At the HSE06 hybrid DFT level, As substituting for Sc in Sc4C3 (space group I-43d) (1 in 16) shows a lattice constant a of 7.206 Å, a mean distance from the doped site to its 3 nearest neighbours of 2.026 Å and a change in volume per atom of -0.016 %.
At the r2SCAN meta-GGA level, Al substituting for Ga in TiMoGa (space group I4mm) (1 in 9) shows a substitution energy of 0.1 eV.
At the PBEsol+D3 level, a sheet of InGa2Te3 (space group Cm) (1 layer) shows a hole mass (harmonic mean over directions) of 0.343 m_e.
At the HISS level, the (001) surface plane of GaPd2Y (space group Pnma, No. 62) (8.3 Å slab) shows a work function of 3.7 eV.
According to r2SCAN meta-GGA, the (001) surface plane of ZnO (space group Pnma, No. 62) (13.0 Å slab) has a surface energy of 0.7 J/m2.
According to rVV10, a sheet of TaMoSe4 (space group Cm) (1 layer) has an ionization potential of 5.5 eV.
At the r²SCAN+SOC level, neutral Cu on the Sn site (CuSn) in SnCuBa (space group P-6m2, No. 187) (relative to the pure elements, supercell of 24 atoms) (remark: doubtful: it includes the strain energy of another functional's geometry) shows a formation energy of 1.7 eV.
At the DFT-LDA level, the (100) surface plane of Zn2SnCdTe4 (space group I-4, No. 82) (13.0 Å slab) (remark: doubtful: the cells may differ in a second way, such as a distortion that only some of them made, so their differences needn't come from the stated change) shows an electron affinity of 4.3 eV.
According to GGA-PBEsol, CoIrMnGe (space group F-43m, No. 216) has a density of states within about 0.4 eV of the Fermi level of 0.375 states/eV per atom, a spin polarisation near the Fermi level of 48.19 %, a shear modulus (Hill average) of 74.71 GPa, a Young's modulus (Hill average) of 202.7 GPa, an elastic constant C11 of 290.4 GPa and an elastic constant C12 of 207.3 GPa.
According to GGA-PBEsol, the (11-20) surface plane of TiCsO6I (space group P312, No. 149) (7.8 Å slab) has an ionization potential of 7.4 eV.
At the r2SCAN meta-GGA level, Pt5Cr (space group Cm, No. 8) shows a density of states within about 0.4 eV of the Fermi level of 1.117 states/eV per atom, a spin polarisation near the Fermi level of 36.19 % and a largest spin moment on one atom of 3.071 μB.
According to PET-OMAD-S (machine-learned potential), Si5Ge3SnC (space group Cm) has a shear modulus (Hill average) of 47.26 GPa, a Young's modulus (Hill average) of 119.7 GPa, a highest zone-centre vibration of the computed cell of 702.2 cm⁻¹, an energy of mixing from Si5Ge3Sn2 and Si5Ge3C2 in the Cm structure of 82.61 meV/atom, a Poisson's ratio (Hill average) of 0.266 and a Vickers hardness (empirical estimate) of 7.136 GPa.